## NbVW (space group Imma)
DFT (PBEsol) results
bulk modulus: 233 GPa

## high-temperature hexagonal BaAl₂O₄, -1.5% uniaxial strain along [0001]
HSE06 hybrid DFT results
lattice constant a: 5.226 Å
lattice constant c: 8.754 Å
density: 4.094 g/cm³
mean distance to the nearest neighbour: 1.900 Å
shortest distance from O to its first shell of neighbours: 1.727 Å
longest distance from O to its first shell of neighbours: 1.751 Å
expt.: unstrained BaAl2O4 (P63): density 3.99 g/cm³; unstrained BaAl2O4 (P6322): a = 5.224, c = 8.795 Å

## BaSrAg₂P₂ (space group P3̄m1), -2.4% biaxial strain in the (0001) plane
M05-2X results
calculated band gap: 2.42 eV

## Sc₃Sb₂Se (space group Immm)
r2SCAN meta-GGA results
lattice constant a: 4.049 Å
lattice constant b: 5.770 Å
lattice constant c: 12.21 Å
density: 5.325 g/cm³
mean distance to the nearest neighbour: 2.848 Å
shortest distance from Se to its first shell of neighbours: 2.809 Å